Calculated properties

According to DFT-r2SCAN, Ti2Se3 (space group No. 11) (remark: doubtful: the average over energy may be far from the value at the Fermi level itself, and can even change the other way) has a mean density of states in a window of roughly ±0.4 eV centred on E_F of 0.627 states/eV per atom.

At the DFT-r2SCAN level, Nb substituting for Ta in ZrTaSe2Te2 (space group P-3m1) (25% Nb) shows a mean density of states in a window of roughly ±0.4 eV centred on E_F of 0.380 states/eV per atom.

According to SOGGA11, fluorine replacing oxygen (site 4 of 8) in HfNb2TiO8 (space group No. 6) (substitution level 1/16) has a mean density of states in a window of roughly ±0.4 eV centred on E_F of 0.310 states/eV per atom.

According to DFT-r2SCAN, Ta7GeCo4 (space group No. 71) (near configuration) (remark: doubtful: the average over energy may be far from the value at the Fermi level itself, and can even change the other way) has a mean density of states in a window of roughly ±0.4 eV centred on E_F of 0.818 states/eV per atom.

At the AM05 level, V5B2C (space group No. 140) shows a mean density of states in a window of roughly ±0.4 eV centred on E_F of 0.494 states/eV per atom.

According to HISS, a neutral scandium-on-magnesium antisite defect in MgScNi4 (space group No. 216) (supercell of 24 atoms) has a mean density of states in a window of roughly ±0.4 eV centred on E_F of 0.427 states/eV per atom.

At the DFT-HSE06 level, a neutral tin vacancy defect (next to 3 Au and 3 Cu) in CoAu2CuSn4 (space group No. 156) (supercell of 32 atoms) shows a mean density of states in a window of roughly ±0.4 eV centred on E_F of 0.405 states/eV per atom.

According to DFT-PBEsol, silicon replacing gallium in MAX-phase Ti2GaN (substitution level 1/8) has a mean density of states in a window of roughly ±0.4 eV centred on E_F of 0.429 states/eV per atom.

According to DFT-r2SCAN, Ag2Fe2Rh8Al3Ga (space group I4/mmm) has a mean density of states in a window of roughly ±0.4 eV centred on E_F of 0.447 states/eV per atom, a spin polarization near the Fermi level of -19.45 % and a largest on-site spin moment of 3.391 μ_B.

According to DFT-r2SCAN, copper replacing nickel (4-fold site) in La2RuNi3Si4 (space group No. 115) (8.33% Cu substitution) has a mean density of states in a window of roughly ±0.4 eV centred on E_F of 0.478 states/eV per atom.

At the DFT-r2SCAN level, zirconium replacing titanium (site 3 of 4) in TiVO3 (space group No. 1) (substitution level 1/8) (remark: not the ground state) shows a mean density of states in a window of roughly ±0.4 eV centred on E_F of 0.339 states/eV per atom, a spin polarization near the Fermi level of -1.33 %, a net spin magnetic moment per cell of 16.22 μ_B and a largest on-site spin moment of 1.918 μ_B.

At the DFT-PBEsol level, V8W (space group I4/mmm) shows a mean density of states in a window of roughly ±0.4 eV centred on E_F of 1.434 states/eV per atom.

At the v2-sregTM level, Y2Pt3AuAl4 (space group P-4m2) shows a mean density of states in a window of roughly ±0.4 eV centred on E_F of 0.589 states/eV per atom.

According to DFT-PBEsol, manganese replacing silicon in Mn5Si3-type Zr5Si3 (substitution level 1/12) has a mean density of states in a window of roughly ±0.4 eV centred on E_F of 0.662 states/eV per atom, a spin polarization near the Fermi level of 0.27 %, a net spin magnetic moment per cell of 1.412 μ_B and a largest on-site spin moment of 1.759 μ_B.

At the HISS level, RhPt3Al4 (space group No. 146) shows a mean density of states in a window of roughly ±0.4 eV centred on E_F of 0.352 states/eV per atom.

At the DFT (LDA) level, a neutral Ta-on-Nb antisite (site 3 of 4) in Ta4Nb4AsP7 (space group Cm) (32-atom cell) shows a mean density of states in a window of roughly ±0.4 eV centred on E_F of 0.217 states/eV per atom.

According to HISS, a neutral H interstitial in HfZrCTe (space group P63mc) (32-atom cell) has a mean density of states in a window of roughly ±0.4 eV centred on E_F of 0.215 states/eV per atom.

According to OFR2, a neutral chromium-on-indium antisite defect in CrAu6In (space group No. 123) (supercell of 32 atoms) (remark: not the ground state) has a mean density of states in a window of roughly ±0.4 eV centred on E_F of 0.397 states/eV per atom, a spin polarization near the Fermi level of 3.57 %, a net spin magnetic moment per cell of 21.25 μ_B and a largest on-site spin moment of 3.865 μ_B.

At the r²SCAN+SOC level, a neutral platinum vacancy defect (site 3 of 3) in Pt5NiGe4 (space group No. 38) (supercell of 30 atoms) shows a mean density of states in a window of roughly ±0.4 eV centred on E_F of 0.389 states/eV per atom.

According to DFT-HSE06, lanthanum replacing yttrium (next to 1 As, 2 P and 3 Te) in Y8AsP3Te4 (space group No. 166) (substitution level 1/16) has a mean density of states in a window of roughly ±0.4 eV centred on E_F of 0.305 states/eV per atom.

According to DFT-HSE06, cadmium replacing silver (next to 5 Ag and 5 Sc) in Sc2AuAg3 (space group No. 99) (substitution level 1/12) has a mean density of states in a window of roughly ±0.4 eV centred on E_F of 0.293 states/eV per atom.

At the DFT-HSE06 level, Ta15GeCo8 (space group Imm2) (remark: doubtful: the average over energy may be far from the value at the Fermi level itself, and can even change the other way) shows a mean density of states in a window of roughly ±0.4 eV centred on E_F of 0.632 states/eV per atom.

At the DFT-PBEsol level, niobium replacing tungsten (next to 6 Mo and 2 W) in W5Mo7 (space group No. 12) (substitution level 1/15) (remark: doubtful) shows a mean density of states in a window of roughly ±0.4 eV centred on E_F of 0.537 states/eV per atom.

At the DFT (LDA) level, a neutral Ni vacancy in Ca3Cu2Ni2As4 (space group P-3m1) (33-atom cell) shows a mean density of states in a window of roughly ±0.4 eV centred on E_F of 0.409 states/eV per atom.

At the DFT-PBEsol level, a neutral antimony vacancy defect in ZrRh8Sb2 (space group No. 71) (supercell of 33 atoms) shows a mean density of states in a window of roughly ±0.4 eV centred on E_F of 0.939 states/eV per atom.

At the DFT-r2SCAN level, PdPt3Cu4 (space group No. 229) (remark: doubtful: the average over energy may be far from the value at the Fermi level itself, and can even change the other way) shows a mean density of states in a window of roughly ±0.4 eV centred on E_F of 1.132 states/eV per atom.

According to DFT-r2SCAN, scandium replacing titanium (next to 4 Cu and 4 Ru) in Ti4Ru3Cu (space group No. 47) (substitution level 1/16) has a mean density of states in a window of roughly ±0.4 eV centred on E_F of 0.575 states/eV per atom.

At the DFT-PBEsol level, LaCoAl (space group No. 57) shows a mean density of states in a window of roughly ±0.4 eV centred on E_F of 0.781 states/eV per atom.

According to r²SCAN+SOC, a neutral silver-on-scandium antisite defect in Mg2Sc2Ag3Zn (space group No. 115) (supercell of 32 atoms) has a mean density of states in a window of roughly ±0.4 eV centred on E_F of 0.510 states/eV per atom.

According to DFT-PBEsol, CoPd (space group No. 156) has a mean density of states in a window of roughly ±0.4 eV centred on E_F of 1.054 states/eV per atom, a spin polarization near the Fermi level of -48.92 % and a largest on-site spin moment of 1.884 μ_B. Experimentally, CoPd (phase not stated) has an ordered moment of 1.97 μB (for Co, neutron diffraction).

According to r²SCAN+rVV10, magnesium replacing silver in TiAg2Al9 (space group No. 123) (substitution level 1/8) has a mean density of states in a window of roughly ±0.4 eV centred on E_F of 0.386 states/eV per atom.

According to MS0, a neutral selenium vacancy defect (next to 3 Mn) in LiZrMn2Se6 (space group No. 164) (supercell of 30 atoms) has a mean density of states in a window of roughly ±0.4 eV centred on E_F of 0.265 states/eV per atom, a spin polarization near the Fermi level of 87.89 %, a net spin magnetic moment per cell of 23 μ_B and a largest on-site spin moment of 4.000 μ_B.